Task: estimate the r2SCAN result for CaAlGe [#187].
Answer: density ρ 3.38 g/cm^3, energy relative to the most stable decomposition products 39 meV/atom, cohesive energy per atom 3.71 eV per atom and N(EF) 0.33 per eV per atom